| formula | space group | theory | theoretical smallest direct gap [eV] |
|---|---|---|---|
| MgAs₂ | I4₁22, no. 98 | HSE06 | 1.509 |